Simulation summary

1. Al4NiFe3(104) surface (space group P4/mmm): r2SCAN vacuum work function 4.71 eV
2. Ra9Pd6O2 (space group R-3), (02-21) surface: r2SCAN vacuum work function 2.08 eV
3. Cs2AgAsTe4 (space group Fddd), (131) surface: r2SCAN+rVV10 vacuum work function 4.24 eV
4. A15 IrMo3(321) surface: r2SCAN vacuum work function 4.29 eV
5. CoGa2Al6 (space group P-62m), (0001) surface, no spin: r2SCAN vacuum work function 4.23 eV
6. Nb4O(100) surface (space group I4/mmm): r2SCAN vacuum work function 3.89 eV
7. Nb4Al (space group Fmmm), (110) surface: r2SCAN vacuum work function 3.84 eV
8. NiHf6Te8 (space group R-3), (11-23) surface, no spin: r2SCAN vacuum work function 4.14 eV
9. Pt3CsS4(0001) surface (space group P6/mmm): PBEsol vacuum work function 4.03 eV
10. L12 SnPd3(111) surface: r2SCAN vacuum work function 4.68 eV
11. Au3Pt2La(110) surface (space group Imm2): LDA vacuum work function 5.26 eV
12. Ta6RhSe2 (space group I4/mmm), (001) surface: r2SCAN+rVV10 vacuum work function 3.85 eV
13. Ta2C (space group P-3m1), (01-12) surface: r2SCAN vacuum work function 4.16 eV
14. LiBC(0001) surface (space group P63/mmc): r2SCAN vacuum work function 1.52 eV
15. Ti4Mn2CoSn (space group R-3m), (01-12) surface: r2SCAN vacuum work function 3.28 eV
16. CuRh4MnBa4(001) surface (space group P2/m): r2SCAN+rVV10 vacuum work function 2.38 eV
17. ZrHf2CaN4(01-18) surface (space group R-3m): r2SCAN vacuum work function 1.85 eV
18. Cu2LiSe2(100) surface (space group P-421m): r2SCAN vacuum work function 4.41 eV
19. Ir3RuLa2(01-11) surface (space group P-3m1): r2SCAN+rVV10 vacuum work function 3.34 eV
20. Cu4NiBa5(010) surface (space group Cmcm), spin polarization neglected: r2SCAN vacuum work function 2.31 eV
21. PbTlPt(101) surface (space group P4/nmm): r2SCAN+rVV10 vacuum work function 3.92 eV
22. GaAgLu2(111) surface (space group Fm-3m): r2SCAN vacuum work function 3.26 eV
23. TaNiPd4Au4 (space group C2/m), (100) surface, no spin: r2SCAN vacuum work function 4.77 eV
24. α-Sn2Pd(112) surface: r2SCAN vacuum work function 4.36 eV